{"formula": "Si–C bond cleavage in the low-k organosilicate cluster model Si(OSiH3)(OH)2–CH3 by OH⁻ with N(CH3)4⁺ in aqueous solution", "case": "3 further explicit waters, etchant at 1 mol/L, its parts already together, associative path", "xc": "PBE0-D3(BJ)/SMD//B3LYP-D4", "remark": "this method missed its lab check; the change with temperature is unreliable; B3LYP-D4 and ωB97M-V disagree, so the saddle may be misplaced", "log10 of the Eyring rate per bond in s⁻¹ (80 °C, 1 mol/L of preassociated etchant)": -7.3}
{"formula": "F⁻-induced Si–Ge bond scission in the SiGe model cluster SiH2(GeH3)-GeH3 in water", "case": "6 further explicit waters, etchant at 1 mol/L, associative path", "xc": "r²SCAN-D4/SMD//B3LYP-D4", "remark": "this method missed its lab check; the change with temperature is unreliable; ωB97M-V's barriers for Ge and SiGe are far above those from measured etch rates", "log10 of the Eyring rate per bond in s⁻¹ (80 °C, 1 mol/L of etchant)": 0.3}
{"formula": "the aqueous oxidation of the Si-H bond of Si(SiH3)2F-H (a cluster model of silicon) by H2O2 with HCl", "case": "3 further explicit waters, etchant at 1 mol/L, its parts already together, multistep oxidation", "xc": "LC-ωPBE-D3(BJ)/SMD//B3LYP-D4", "remark": "this method missed its lab check; the change with temperature is unreliable", "log10 of the Eyring rate per bond in s⁻¹ (80 °C, 1 mol/L of preassociated etchant)": -8.2}
{"formula": "aqueous H2O2/HF oxidation of the Si-H bond, with Si(SiH3)(OH)2-H as a cluster model of silicon", "case": "3 further explicit waters, etchant at 1 mol/L, its parts already together, multistep oxidation", "xc": "r²SCAN-D4/SMD//B3LYP-D4", "remark": "this method missed its lab check; the change with temperature is unreliable", "log10 of the Eyring rate per bond in s⁻¹ (80 °C, 1 mol/L of preassociated etchant)": 3.6}
{"formula": "F⁻-induced Ge–O bond scission in the GeO2 model cluster Ge(OH)3-OGe(OH)3 in water", "case": "4 further explicit waters, etchant at 1 mol/L, associative path", "xc": "ωB97M-V/C-PCM//B3LYP-D4", "remark": "this method missed its lab check; the change with temperature is unreliable", "log10 of the Eyring rate per bond in s⁻¹ (80 °C, 1 mol/L of etchant)": 2.1}
{"formula": "the aqueous cleavage of the W-O bond of WO2(OH)-OWO2OH (a cluster model of WO3) by F⁻", "case": "6 further explicit waters, etchant at 1 mol/L, a path on which the metal first binds the new group", "xc": "ωB97M-V/C-PCM//B3LYP-D4", "remark": "this method missed its lab check; the change with temperature is unreliable; the metal has fewer neighbors than in many solids, so may react far more easily than its film; the metal may hold too few waters; ωB97M-V's barriers on metals are below measured ones; forms with a further bridge, which can be much lower, were left out", "log10 of the Eyring rate per bond in s⁻¹ (80 °C, 1 mol/L of etchant)": 6.8}
{"formula": "aqueous-phase scission of the gallium–nitrogen bond in GaF2(H2O)-NHGa(OH)2(H2O) (a molecular model for GaN) by HCl", "case": "3 further explicit waters, etchant at 1 mol/L, its parts already together, a path on which the metal first binds the new group", "xc": "LC-ωPBE-D3(BJ)/SMD//B3LYP-D4", "remark": "this method missed its lab check; the change with temperature is unreliable; the metal has fewer neighbors than in many solids, so may react far more easily than its film; the metal may hold too few waters; ωB97M-V's barriers on metals are below measured ones; forms with a further bridge, which can be much lower, were left out", "log10 of the Eyring rate per bond in s⁻¹ (80 °C, 1 mol/L of preassociated etchant)": 2.6}
{"formula": "Si–O bond cleavage in Si(OH)2F-OSiH3 (a cluster model of SiO2) by H3PO4 together with H3O⁺ in aqueous solution", "case": "3 further explicit waters, etchant at 1 mol/L, its parts already together, associative path", "xc": "LC-ωPBE-D3(BJ)/SMD//B3LYP-D4", "remark": "this method missed its lab check; the change with temperature is unreliable", "log10 of the Eyring rate per bond in s⁻¹ (80 °C, 1 mol/L of preassociated etchant)": 0.8, "log10 of the Eyring rate per bond in s⁻¹ (160 °C, 1 mol/L of preassociated etchant)": 0.9}
{"formula": "Si-O bond hydrolysis of SiF3-OGe(OH)3 (model of SiGe oxide) in water, aided by H3PO4", "case": "3 further explicit waters, etchant at 1 mol/L, associative path", "xc": "ωB97M-V/C-PCM//B3LYP-D4", "remark": "this method missed its lab check; the change with temperature is unreliable", "log10 of the Eyring rate per bond in s⁻¹ (80 °C, 1 mol/L of etchant)": 4.0, "log10 of the Eyring rate per bond in s⁻¹ (160 °C, 1 mol/L of etchant)": 3.3}
{"formula": "the aqueous cleavage of the Si-O bond of SiH(SiH3)2-OH (a cluster model of silicon) by water (helped by H3PO4)", "case": "3 further explicit waters, etchant at 1 mol/L, associative path", "xc": "PBE0-D3(BJ)/SMD//B3LYP-D4", "remark": "this method missed its lab check; the change with temperature is unreliable", "log10 of the Eyring rate per bond in s⁻¹ (80 °C, 1 mol/L of etchant)": 1.8, "log10 of the Eyring rate per bond in s⁻¹ (160 °C, 1 mol/L of etchant)": 1.9}
{"formula": "aqueous Si-Br bond hydrolysis in the halogen-etched Si model cluster Si(SiH3)3-Br", "case": "no further explicit waters, etchant at 1 mol/L, direct path with no adduct", "xc": "r²SCAN-D4/SMD//B3LYP-D4", "remark": "this method missed its lab check; the change with temperature is unreliable; rough, as its top isn't a saddle", "log10 of the Eyring rate per bond in s⁻¹ (80 °C, in pure water)": -4.2, "log10 of the Eyring rate per bond in s⁻¹ (160 °C, in pure water)": -1.8}
{"formula": "aqueous-phase oxidation of the Si-Si bond of Si(OH)3-Si(SiH3)(GeH3)2 (SiGe cluster model) by PAA", "case": "3 further explicit waters, etchant at 1 mol/L, multistep oxidation", "xc": "LC-ωPBE-D3(BJ)/SMD//B3LYP-D4", "remark": "this method missed its lab check; the change with temperature is unreliable", "log10 of the Eyring rate per bond in s⁻¹ (80 °C, 1 mol/L of etchant)": -1.5}
{"formula": "reaction in water in which the HO2⁻ anion oxidizes the Si–H bond of SiH2(OH)-H", "case": "3 further explicit waters, etchant at 1 mol/L, multistep oxidation", "xc": "LC-ωPBE-D3(BJ)/SMD//B3LYP-D4", "remark": "this method missed its lab check; the change with temperature is unreliable", "log10 of the Eyring rate per bond in s⁻¹ (80 °C, 1 mol/L of etchant)": 0.2}
{"formula": "Si–Ge bond oxidation in Si(GeH3)(OH)2-GeH3 (SiGe cluster model) by aqueous H2O2", "case": "no further explicit waters, etchant at 1 mol/L, one-step oxidation", "xc": "PBE0-D3(BJ)/SMD//B3LYP-D4", "remark": "this method missed its lab check; the change with temperature is unreliable; ωB97M-V's barriers for Ge and SiGe are far above those from measured etch rates", "log10 of the Eyring rate per bond in s⁻¹ (80 °C, 1 mol/L of etchant)": -4.8}
{"formula": "aqueous cleavage of the Ge-Ge bond of Ge(OH)-Ge at a corner of a ten-atom germanium cage capped with H, as on a (111) face (a cluster model of germanium), by HF2⁻", "case": "3 further explicit waters, etchant at 1 mol/L, associative path", "xc": "PBE0-D3(BJ)/SMD//B3LYP-D4", "remark": "this method missed its lab check; the change with temperature is unreliable; ωB97M-V's barriers for Ge and SiGe are far above those from measured etch rates", "log10 of the Eyring rate per bond in s⁻¹ (80 °C, 1 mol/L of etchant)": -8.6}
{"formula": "oxidation of the Si-Si bond in the silicon cluster model SiH2(OH)-SiH3 by aqueous H2O2/NH3", "case": "3 further explicit waters, etchant at 1 mol/L, its parts already together, multistep oxidation", "xc": "LC-ωPBE-D3(BJ)/SMD//B3LYP-D4", "remark": "this method missed its lab check; the change with temperature is unreliable", "log10 of the Eyring rate per bond in s⁻¹ (80 °C, 1 mol/L of preassociated etchant)": 0.8}